Calculated properties

4-atom zinc cluster on the bare (0001) face of β-Si₃N₄, energetically best arrangement flat on the substrate by r2SCAN+rVV10 (remark: the surface is metastable, as it has a lower form) => r_min(Zn-Zn) within the cluster 2.40 Å, d_min to surface N 1.94 Å, Σq_Bader over the cluster atoms 1.50 e, net spin magnetisation of the cluster by Hirshfeld partitioning 0.0 μB, cluster–support adhesion energy, E_adh (gas-phase cluster fixed in the adsorbed geometry as reference, positive for binding) 7.69 eV
Al diffusion along the Σ11 (113)[1-10] symmetric tilt grain boundary in bcc Mo by GGA-PBEsol (remark: the same calculation in r2SCAN missed its lab check) => energy barrier for migration along [11̄0] of the pair formed by Al on a Mo site and a Mo vacancy 1.62 eV, energy barrier for migration along [332̄] of the pair formed by Al on a Mo site and a Mo vacancy 1.82 eV, Al interstitial/interstitialcy migration energy, [11̄0] direction 0.90 eV, Al interstitial/interstitialcy migration energy, [332̄] direction 1.92 eV
amorphous oxide with a metal composition of In:Ga:Zn = 10:1:1, H atom (neighbours In at 1.76 Å (which has 5 O); nearest O at 2.68 and 2.83 Å) at interstitial H (charge -1; as H on metal; nearest metals In at 1.8 Å, Zn at 2.7 Å, In at 2.9 Å, In at 3.3 Å and Ga at 3.3 Å) by r²SCAN (remark: such values missed their lab check, which had only other elements; a learned potential made the glass; the structure isn't a minimum in HSE06; usually not the lowest form at this charge) => ²H quadrupole coupling constant C_Q 0.054 MHz, quadrupole asymmetry parameter η 0.06
ZnInGaO4 in R3m, Co on Zn's site, ordered model, neutral, 3 unpaired electrons, 1e20 defects/cm³, averaged over directions by r2SCAN + T-matrix and Boltzmann transport (remark: this method missed its lab check; leaves out scattering by the defect's spin or reorientation; the real, disordered material conducts heat much less well) => lattice thermal conductivity κL at 200 K 41.6 W/(m K), lattice thermal conductivity κL at 400 K 16.6 W/(m K), lattice thermal conductivity κL at 600 K 10.3 W/(m K)
H at an interstitial site in amorphous In-Hf-Zn oxide (In:Hf:Zn = 3:1:2 at. ratio), charge -1, hydroxyl O bonded to Zn at 2.06 Å and In at 2.19 and 2.57 Å, next O at 2.07 Å from H by r²SCAN (remark: a learned potential made the glass; this method's wavenumbers just missed their lab check) => harmonic O–H stretch wavenumber 3498 cm⁻¹, bond length d(O-H) 0.978 Å, Bader charge of the hydrogen atom 0.59 e
non-crystalline In-Zn oxide of metal composition In:Zn = 1:1, In atom (with a share of the trapped electrons; neighbours O at 2.10, 2.17, 2.24, 2.37 and 2.49 Å; nearest metal In at 3.07 Å; 1.82 Å from the defect) at an O vacancy with one H 2.2 Å away (charge -1; as H on metal; the missing O was bonded to 2 In and 1 Zn; the metals nearest to the vacant site are In at 1.6 Å, In at 1.8 Å, Zn at 2.3 Å, In at 3.2 Å and In at 3.3 Å) by LAK on r2SCAN geometries (remark: such values missed their lab check, which had only other elements; a learned potential made the glass; the structure isn't a minimum in HSE06; it may ionize in a larger cell; metals trap two of the electrons, and in HSE06 such forms are almost never as stable as charge +1) => quadrupole coupling constant C_Q of ¹¹⁵In -230 MHz, quadrupole asymmetry parameter η 0.85
gas-phase ion-pair formation e⁻ + MgPhCl → MgPh⁺ + Cl⁻ + e⁻ by CCSD(T)//ωB97X-D3(BJ) (remark: not checked against measurements) => thermochemical threshold at 0 K 7.93 eV
quartz (O₂Si) in #154, Al-Al pair (Al_Si–Al_Si), global-minimum configuration found for each charge state by DD-r2SCAN (remark: not checked against measurements) => Ω_rel at q = 0 23.7 Å3, formation energy sensitivity to equibiaxial tensile strain in the (001) plane for the defect with charge 0, ∂E_form/∂ε -147 meV/%, rate of change of the formation energy with uniaxial-stress tensile strain along [100], q = 0, lowest value over orientations -90 meV/%, rate of change of the formation energy with uniaxial-stress tensile strain along [100], q = 0, highest value over orientations -16 meV/%
TaCl₅* on Al-terminated Al₃Ta(110) precovered with 17.2 Al*/nm², cell cross-section 1.4 nm^2 by rev-vdW-DF2 (remark: an adsorbed state may be short-lived) => nearest surface Al distance from adsorbate Ta 2.95 Å, nearest surface Al distance from adsorbate Cl 2.34 Å, maximum Ta-Cl bond length within the adsorbate 2.48 Å
F at the coincidence interface of Ru(0001) with Si-terminated 3C-SiC(111), one solute atom per 0.76 nm², matched at 4:3 surface cells, rotated by 30°, SiC strained by 1.4% and 1.4% by GGA-PBEsol (remark: the same calculation in r2SCAN missed its lab check; an idealized interface, with no sites tried inside the SiC; includes a transfer of charge that parted faces wouldn't have) => Δ(2γ_int) per solute atom in the Rice-Wang model, solute on the SiC fracture surface (negative = embrittling) -4.85 eV
bare Cu(111), C atom (bonded to O and Ru, and to Cu of the surface; one of 2 alike) of intact adsorbed RuCpEt(CO)2, coverage 1.14 per nm² by PBEsol ΔSCF on r2SCAN+rVV10 geometries (remark: not checked against measurements) => core-level C 1s binding-energy shift (relative to C bonded to O and Ru in gaseous RuCpEt(CO)2, after adding the adsorbate-free surface's work function) -1.70 eV
wurtzite AlN in P63mc, Y on Al's site next to a vacancy of N, charge +1, atom: Al with 3 N at 1.84 to 1.89 Å, 2.0 Å from the defect by HSE06 ΔSCF on r2SCAN geometries (remark: such values missed their lab check, which had only other elements) => Al 2p core-level shift (CLS) referenced to the ideal bulk crystal 0.62 eV
F-modified Al(111) (10.9 F nm⁻² added to the bare surface), recoil ejection of F from the surface, outermost F atom with 1 F-Al bond to the surface, recoil along the outward surface normal, 0.83 nm² cell, 0 K by r2SCAN molecular dynamics (remark: this method missed its lab check on differences between elements' cohesive energies) => threshold recoil energy 8.55 eV, threshold recoil energy normalized to the frozen-atom removal energy 1.22
non-crystalline In-Zn oxide of metal composition In:Zn = 1:5, O atom (bonded to 4 Zn at 1.94 to 2.03 Å), non-defective cell, melt-quench realization 4 by HSE06 on r2SCAN geometries (remark: such values missed their lab check; a learned potential made the glass) => C_Q(¹⁷O) -2.17 MHz
amorphous In-Ga-Zn oxide (In:Ga:Zn = 2:1:2), O atom (neighbours Zn at 1.92 Å (which has 4 O), Zn at 2.00 Å (4 O), In at 2.05 Å (6 O)), defect-free, quenched sample 7, 1 eV broadening, energy scale calibrated to ZnO's measured peak by r2SCAN with a full core hole (remark: such values missed their lab check; a learned potential made the glass) => rising-edge energy at 0.25 Mb in the O K-edge absorption spectrum 530.97 eV, center of gravity of the O K-edge absorption from 528 to 548 eV 538.63 eV, O K-edge XANES peak energy (peak 1 of 4) 532.7 eV, O K-edge XAS peak position (peak 2 of 4) 535.0 eV, E_peak (O K-edge absorption, peak 3 of 4) 539.6 eV, O K-edge XAS peak position (4th of 4 peaks) 544.1 eV
amorphous oxide with a metal composition of In:Ga:Zn = 2:1:1, O atom (of a hydroxyl; neighbours Zn at 2.02 Å (which has 5 O), In at 2.19 Å (6 O), In at 2.56 Å (5 O); H at 0.981 Å; 0.98 Å from the defect) at two interstitial H from a split H2 (charge 0; as one H on metal and a hydroxyl; the metals nearest to either H are In at 1.7 Å, Zn at 2.5 Å, Ga at 2.6 Å, In at 2.6 Å and Ga at 3.0 Å) by HSE06 on r2SCAN geometries (remark: such values missed their lab check; a learned potential made the glass; the structure isn't a minimum in HSE06; the sign means little, as η is near 1) => C_Q(¹⁷O) 5.69 MHz, quadrupole asymmetry parameter η 0.89
Ruddlesden-Popper Ba4Hf3O10, (001) film at +2% biaxial strain, space group Cmce, the ideal Ruddlesden-Popper cell's axes a ≤ b, single domain at 0 K and fixed strain by DFT-LDA (remark: not checked against measurements; functionals give different space groups) => lowest principal static dielectric constant 22.2, principal static dielectric constant ε2 (ε1 ≤ ε2 ≤ ε3) 59.0, static dielectric constant εs (largest principal component) 79.9
monoclinic HfO₂(001) hydroxylated to 7.6 bridged OH groups/nm², F atom (bonded to Si; F-Si 1.64 Å) of intact adsorbed SiF4, adsorbate coverage of 0.95 per nm² by r2SCAN on r2SCAN+rVV10 geometries => Q_Bader of F (ground state) -0.85 e, Bader charge on F in the core-hole state, including the charge of the hole -0.02 e, core-hole-induced increase in the adsorbate's Bader electron count (overestimates CT) 0.11
(0001) face of bare cobalt, ordered monolayer of the sulfonic acid C6H6O3S (R-SO3H → RSO3* + ½ H2, R = phenyl), coverage 4.76 molecules nm⁻², 2 per surface cell by r2SCAN+rVV10 on rev-vdW-DF2 geometries (remark: not checked against measurements) => ΔE_rxn per molecule (vs uncoated surface + gas, negative if favourable) -1.85 eV, substrate workfunction (WF) before SAM deposition 5.14 eV
nitrided SiO2 on the polar faces of 4H-SiC, C atom (bonded to 1 O at 1.42 Å and 3 Si at 1.89 to 1.95 Å; 3.2 Å from the defect's centre; 0.8 Å into the 4H-SiC from the interface at the C face (000-1) of 4H-SiC) at interstitial H (charge +1; 0.2 Å into the amorphous SiO2 from the interface at the C face (000-1) of 4H-SiC) in a stack by HSE06 ΔSCF (remark: atoms' shifts narrowly missed their lab check; one small model of the interface) => EB(C 1s, with defect) − EB(C 1s, same atom without defect) 0.58 eV
NTi in #225, ordered alloy with B substituting for 1 of 8 N atoms, neutral Ti8N7B cell of symmetry Fm-3m, in tension along [100], other stresses relaxed by GGA-PBEsol (remark: not checked against measurements; earlier instabilities weren't tested; the pure host has one before its peak; too small to tell from the k-mesh's error) => ideal tensile strength change (σ_alloy − σ_host)/σ_host -1.3 %
SiHCl₃* dissociating to SiCl₃* + H* on Co/Si-terminated CoSi(100) at 3.2 Me-amd/nm², 1.56 nm² cell, Me-amd: N,N'-dimethylacetamidinate by harmonic transition-state theory on RPBE//rev-vdW-DF2 (remark: the layer has a lower arrangement that the search missed; a lower path may have been missed; the saddle is mainly another motion than the bond's breaking; may be too fast, as any rise to the separated fragments isn't counted) => log10(kf/s⁻¹) at 200 °C -10.4, log10(kf/s⁻¹) at 300 °C -6.6, log10(kf/s⁻¹) at 400 °C -4.0, log10 of the reactive sticking coefficient at 300 °C, neglecting site blocking by the layer -23.4
4H-SiC in P63mc, As on Si's site next to vanadium (V, which isn't a vacancy) on Si's site, 4H polytype, charge 0, spin 1, on the hexagonal site of Si and the quasi-cubic site of Si, about Cs symmetry, nucleus: C with 2 Si at 1.86 Å, 1 As at 1.89 Å and 1 V at 2.07 Å, 2.07 Å from the atom with the most spin by r2SCAN on HSE06 geometries (remark: in a test radical the isotropic part was over 25% off the all-electron value) => isotropic HFCC for ¹³C -12.3 MHz, axial component b of the carbon-13 hyperfine tensor (A∥ = a + 2b) 0.86 MHz
HfZrO4 in Pc, La on Zr's site next to Si on Hf's site, polar orthorhombic phase, Hf and Zr in alternate (001) planes, charge 0, spin 1/2, about C1 symmetry, nucleus: Zr with 7 O at 2.03 to 2.41 Å, 2.05 Å from the atom with the most spin by DD-PBE0 on HSE06 geometries (remark: a lower, rearranged state exists; the isotropic part lacks core polarization) => anisotropic component (A∥ − A_iso)/2 of the ⁹¹Zr hyperfine tensor -0.61 MHz
bilayer of GaSe-type Ga2SSe (S-Ga-Ga-Se from the bottom) on ZrS2 in AbC BaaB stacking, anion positions in capital letters, lowest plane first, strained to remove the lattice mismatch by HSE06 on r2SCAN+rVV10 geometries (remark: not checked against measurements) => E_VBM relative to the top-surface vacuum level, at k = Γ + 0.17(K − Γ) -6.352 eV, layer 1 character of the valence-band maximum (bottom layer = 1) 10 %, layer 2 character of the valence-band maximum (bottom layer = 1) 90 %, EC(M) − E_vac,top -4.925 eV, contribution of layer 1 from the bottom to the conduction band minimum 99 %, contribution of layer 2 from the bottom to the conduction band minimum 1 %
one Pb atom on free-standing monolayer 1T-PtSe2 with two Se vacancies, one in each face and as close as they can be, where it lands by r2SCAN+rVV10 => QB(Pb) 0.70 e, m_Hirshfeld(Pb) 0.00 μB, total spin magnetic moment 0.0 μB, shortest Pb–Pt interatomic distance 2.77 Å
O-precovered Ru(101̄5) (8.9 O per nm²) with adsorbed Ru(CH₂CHCHCH₂), cell cross-section 1.35 nm^2 by RPBE//rev-vdW-DF2 (remark: the same calculation in rev-vdW-DF2 missed its lab check on clean surfaces; the layer rearranges into a higher form than its reference, and a lower one may exist; the search may have missed a lower arrangement of the layer; it binds differently on the clean surface) => E_ads − E_ads(clean surface), positive if weaker 1.31 eV
amorphous In-Ga-Zn oxide (In:Ga:Zn = 1:1:4), Zn atom (bonded to 4 O; 2.81 Å from the defect) at interstitial H (charge -1; as a hydroxyl; nearest metals Zn at 2.5 Å, Zn at 2.5 Å, In at 2.7 Å, Zn at 2.7 Å and Zn at 2.8 Å) by r²SCAN (remark: such values missed their lab check; a learned potential made the glass; metals trap two of the electrons, and in HSE06 such forms are almost never as stable as charge +1; includes a lasting rearrangement of the glass) => ⁶⁷Zn NMR quadrupolar coupling parameter C_Q -25.2 MHz, quadrupole asymmetry parameter η 0.57
aqueous cleavage of the Si-C bond of SiF₃-CH₂Cl (a cluster model of a low-k film, as made or after a plasma) by OH⁻, microsolvated by 3 extra waters, 1 mol/L etchant, associative route by ωB97M-V/C-PCM//B3LYP-D4 (remark: this method missed its lab check; the change with temperature is unreliable) => common logarithm of the transition-state theory (TST) rate per bond per second in 1 molar etchant at 80 °C -5.0
amorphous In₂O₃ (a-In₂O₃), 12 O atoms (those within 4 Å of the defect) at an O vacancy (charge 0; the missing O was bonded to 4 In; nearest metals In at 1.9 Å, In at 2.1 Å, In at 2.3 Å, In at 2.8 Å and In at 3.9 Å) by r²SCAN (remark: not checked against measurements; a learned potential made the glass; the structure isn't a minimum in HSE06; it may ionize in a larger cell) => site-averaged initial-state O 1s CLBE shift relative to the same sites without the defect -0.01 eV
MgF₂(110) slab, reaction Mg(C2H5)2* → Mg vacancy + Mg(C2H5)2(g) at a top Mg atom (originally bonded to 5 F), 1.58 nm^2 surface supercell by rev-vdW-DF2//r2SCAN+rVV10 (remark: not checked against measurements) => ΔE_des of the etch product 2.49 eV
monoclinic O₂Zr in #14, Sr atom occupying a Zr lattice site, spin-polarized, total moment 1 μB at charge state +1 and 0 μB at charge state 0 by DD-r2SCAN (remark: the same atoms are lower as another defect) => (1+/0) donor level above the valence band 1.14 eV, (1+/0) donor level below the conduction band 4.87 eV